AlCoMg$_{30}$O$_{32}$ [P4/mmm, #123] by r²SCAN+U => minimum aluminum–oxygen bond distance d$_{min}$ 1.96 Å, minimum magnesium–oxygen bond distance d$_{min}$ 1.98 Å, minimum cobalt–oxygen bond distance d$_{min}$ 2.20 Å
Po$_3$RaSr$_2$ [P$\bar{3}$m1, #164] by r²SCAN+rVV10 => CBM effective mass 0.37 m0